Within DFT (PBEsol), the (010) surface of SiC (Cm) (7.2 Å film) is found to have a surface energy of 1.13 J/m2. When SiC (hexagonal, P63mc) is measured, the mean surface energy is 3 J/m².

The (010) surface of orthorhombic CdHgZnTe$_{3}$ (#44) (4.5 Å thick layer) was studied in DFT (PBEsol), where its ionization energy equals 5.17 eV.

The (0001) surface of rhombohedral Nb$_{2}$WMo$_{2}$ (#166) (9.2 Å thick layer) was studied in DFT (PBEsol), where its surface energy equals 3.52 J/m2.

Within r2SCAN meta-GGA, Ir3In (Pm-3m) is found to have a lattice constant a of 3.961 Å.

Within revPBE, the (110) surface of TiSiO4 (I41md) (6.6 Å film) is found to have an electron affinity of 5.36 eV.

Within DFT-LDA, the neutral H$_\text{i}$ defect in rhombohedral Ge$_{2}$SSe (#160) (vs. pure elements, 28 atoms/cell) is found to have a defect formation energy of 1.14 eV.

An isolated sheet of SnPtSSe$_{3}$ was studied in HSE03 (remark: doubtful), where its electron affinity equals 4.69 eV.

Within r2SCAN meta-GGA, tetragonal lithium aluminum diselenide (#122) is found to have a volume of 23.2 Å³/atom.